Ge$_2$HfO$_8$Zr [Pmmm, orthorhombic], +2% biaxial (001) strain at constant perpendicular cell length by DFT (PBE) → average nearest-neighbor distance 2.020 Å, distance from hafnium to the closest atom in its first coordination shell 2.049 Å, first-shell Hf bond distance (max.) 2.112 Å
B$_3$N$_4$Sb [Imm2, orthorhombic], lattice parameters set to AlB$_3$N$_4$ values by PBE+D3(BJ) → average nearest-neighbor distance 1.487 Å, mean distance d$_{avg}$ of the 3 nearest atoms from the Sb site 1.819 Å
TiO2 [Fm-3m], on the lattice of ZrO2 by DFT (PBEsol) → average nearest-neighbor distance 2.194 Å, mean distance d$_{avg}$ of the 8 nearest atoms from the Ti site 2.194 Å
In$_2$NP [P3m1, trigonal], shear strain of +1.5% between the [1$\bar{1}$00] and [0001] directions by DFT (PBE) → average nearest-neighbor distance 2.295 Å, distance from nitrogen to the closest atom in its first coordination shell 2.192 Å, first-shell N bond distance (max.) 2.319 Å
Al$_2$GaInO$_6$ [R3, rhombohedral], +2% biaxial (0001) strain at constant perpendicular cell length by DFT (PBE) → average nearest-neighbor distance 1.965 Å, distance from indium to the closest atom in its first coordination shell 2.129 Å, first-shell In bond distance (max.) 2.310 Å
tetragonal TlInTe2 [I4/mcm], +3% shear strain between [100] and [001] by DFT (PBE) → average nearest-neighbor distance 3.054 Å, distance from tellurium to the closest atom in its first coordination shell 2.859 Å, first-shell Te bond distance (max.) 2.862 Å
Pb$_3$S$_4$Sn [P4/mmm, tetragonal], (110) biaxial strain, ε = +1.6% by DFT (PBEsol) (remark: doubtful: the k-mesh, or the interpolation on it, may be too coarse) → average nearest-neighbor distance 2.920 Å, distance from lead to the closest atom in its first coordination shell 2.920 Å, first-shell Pb bond distance (max.) 3.047 Å
one-dimensional long-period superstructure Cu$_3$Pd [P4/mmm, tetragonal], shear strain of +5.4% between the [001] and [100] directions by DFT (PBEsol) → average nearest-neighbor distance 2.509 Å, distance from copper to the closest atom in its first coordination shell 2.496 Å, first-shell Cu bond distance (max.) 2.667 Å
In₄GaAlP₆ [Pm, No. 6], uniaxial ε_[100] = +3%, ε⊥ = 0 by DFT (PBE) → average nearest-neighbor distance 2.488 Å, distance from phosphorus to the closest atom in its first coordination shell 2.410 Å, first-shell P bond distance (max.) 2.635 Å
Al$_6$CoRh$_3$Ru$_2$ [Pmmm, orthorhombic], ε = -3% along [001], all other strain components zero by DFT (PBE) → average nearest-neighbor distance 2.513 Å, distance from rhodium to the closest atom in its first coordination shell 2.473 Å, first-shell Rh bond distance (max.) 3.000 Å
GeSb$_4$Se$_4$ [P$\bar{3}$m1, trigonal], lattice parameters set to GeSb$_4$Te$_4$ values by rev-vdW-DF2 → average nearest-neighbor distance 2.923 Å, mean first-shell distance at the Se site 2.977 Å
HfNb$_2$O$_8$W [C2/m, monoclinic], lattice parameters set to Nb$_2$WVO$_8$ values by DFT (PBE) → average nearest-neighbor distance 1.994 Å, mean distance d$_{avg}$ of the 6 nearest atoms from the Hf site 2.080 Å
δ-CsI$_3$Pb, shear strain of +3.6% between the [001] and [010] directions by DFT (PBEsol) → average nearest-neighbor distance 3.284 Å, distance from iodine to the closest atom in its first coordination shell 3.079 Å, first-shell I bond distance (max.) 3.334 Å
B$_4$ScTa [Pmmm, orthorhombic], -1.5% biaxial (001) strain at constant perpendicular cell length by DFT (PBE) → average nearest-neighbor distance 1.991 Å, distance from boron to the closest atom in its first coordination shell 1.769 Å, first-shell B bond distance (max.) 1.808 Å
NaAuO2 [C2/m] by DFT (PBE) (remark: doubtful) → average nearest-neighbor distance 2.136 Å, cell length b 3.052 Å, mean distance d$_{avg}$ of the 4 nearest atoms from the Au site 2.035 Å
Ta3W2Ru5 [P2/m], +2% biaxial strain in the (001) plane, other dimensions held by DFT (PBE) → average nearest-neighbor distance 2.663 Å, distance from ruthenium to the closest atom in its first coordination shell 2.645 Å, first-shell Ru bond distance (max.) 3.152 Å
GaIn$_2$O$_6$Sc [R3, rhombohedral], shear strain of +5.4% between the [11$\bar{2}$0] and [0001] directions by DFT (PBEsol) → average nearest-neighbor distance 2.023 Å, distance from gallium to the closest atom in its first coordination shell 1.953 Å, first-shell Ga bond distance (max.) 2.162 Å
HgSeTeZn [P3m1, trigonal], lattice parameters set to CdZnSeTe values by DFT (PBE) → average nearest-neighbor distance 2.576 Å, mean distance d$_{avg}$ of the 4 nearest atoms from the Hg site 2.734 Å
NbWSe4 [P-3m1], on the lattice of NbWS4 by rev-vdW-DF2 → average nearest-neighbor distance 2.538 Å, mean distance d$_{avg}$ of the 3 nearest atoms from the Se site 2.538 Å
BaCaVO₄ [I4mm, #107], fixed SrCaVO₄ cell by DFT (PBEsol) → average nearest-neighbor distance 2.046 Å, mean distance d$_{avg}$ of the 9 nearest atoms from the Ba site 2.637 Å
kochkarite (Bi$_4$PbTe$_7$) [P$\bar{3}$m1, trigonal], +1.5% biaxial (0001) strain at constant perpendicular cell length by PBE+D3(BJ) → average nearest-neighbor distance 3.137 Å, distance from bismuth to the closest atom in its first coordination shell 3.084 Å, first-shell Bi bond distance (max.) 3.269 Å
Rb$_3$Sb [P6$_3$/mmc, hexagonal], lattice parameters set to K$_3$Sb values by DFT (r2SCAN) → average nearest-neighbor distance 3.531 Å, mean first-shell distance at the Rb site 3.851 Å
MoO$_6$W [Pmma, orthorhombic], shear strain of +2.4% between the [100] and [001] directions by DFT (PBE) → average nearest-neighbor distance 1.822 Å, distance from tungsten to the closest atom in its first coordination shell 1.760 Å, first-shell W bond distance (max.) 1.913 Å
Ba$_3$N$_4$O$_9$Si$_6$ [P3, trigonal], +3% biaxial (0001) strain at constant perpendicular cell length by DFT (PBEsol) → average nearest-neighbor distance 1.811 Å, distance from barium to the closest atom in its first coordination shell 2.694 Å, first-shell Ba bond distance (max.) 3.217 Å
HfSi$_4$TiZr$_2$ [Pm, monoclinic], -3% biaxial (001) strain at constant perpendicular cell length by DFT (r2SCAN) → average nearest-neighbor distance 2.501 Å, distance from zirconium to the closest atom in its first coordination shell 2.621 Å, first-shell Zr bond distance (max.) 2.907 Å
bcc Fe [Im-3m] by DFT (PBEsol) → average nearest-neighbor distance 2.427 Å, unit-cell parameter a 2.802 Å, mean distance d$_{avg}$ of the 8 nearest atoms from the Fe site 2.427 Å [experiment: a = 2.86 Å]
CrO$_6$Os [P4/mbm, tetragonal], +1% biaxial (001) strain at constant perpendicular cell length by DFT (r2SCAN) → average nearest-neighbor distance 1.833 Å, distance from oxygen to the closest atom in its first coordination shell 1.817 Å, first-shell O bond distance (max.) 1.871 Å
Bi$_2$GaSbTe$_6$ [Cm, monoclinic], +1.5% biaxial (100) strain at constant perpendicular cell length by rev-vdW-DF2 → average nearest-neighbor distance 2.974 Å, distance from antimony to the closest atom in its first coordination shell 2.987 Å, first-shell Sb bond distance (max.) 3.312 Å
Ge$_2$PbSi [R3m, rhombohedral], lattice parameters set to SnSiGe$_2$ values by DFT (PBEsol) → average nearest-neighbor distance 2.447 Å, mean distance d$_{avg}$ of the 4 nearest atoms from the Pb site 2.621 Å
O$_8$Ti$_3$Zr [Cmmm, orthorhombic], -2.4% biaxial (010) strain at constant perpendicular cell length by DFT (PBE) → average nearest-neighbor distance 1.944 Å, distance from zirconium to the closest atom in its first coordination shell 2.048 Å, first-shell Zr bond distance (max.) 2.091 Å
Zr₄CdGeC₂ [P-6m2, #187], fixed Zr₄ZnGeC₂ cell by DFT (PBE) → average nearest-neighbor distance 2.457 Å, mean distance d$_{avg}$ of the 12 nearest atoms from the Cd site 3.215 Å
MoS$_4$Ta, two-dimensional (2D) nanosheet, in-plane strain: -1.6%, biaxial by DFT (PBEsol) → average nearest-neighbor distance 2.406 Å, vertical distance between the top and bottom atoms 3.149 Å, distance from sulfur to the closest atom in its first coordination shell 2.401 Å, first-shell S bond distance (max.) 2.438 Å